First-principles data

Crystal & Space group & Method & net magnetization [μB per atom] & observed \\
\hline
LiCo$_6$P$_4$ (lithium cobalt phosphide) & P$\bar{6}$m2 & DFT-r2SCAN & 0.00 & - \\
K$_2$NpIr$_3$O$_{12}$ (potassium neptunium iridium oxide) & R$\bar{3}$m & DFT-r2SCAN & 0.03 & - \\
Yb2RuB6 & Pbam & DFT-r2SCAN & 0.00 & - \\
Ni-Pt compound Ni$_3$Pt & Cmmm & DFT-r2SCAN & 0.69 & Ni0.75Pt0.25 (alloy): saturation moment per atom 0.44 μB \\